Calculations on monoclinic SrRh₂O₄ [P2₁/m, #11] with HSE yield a calculated smallest direct band-gap energy E_g,dir of 3.28 eV.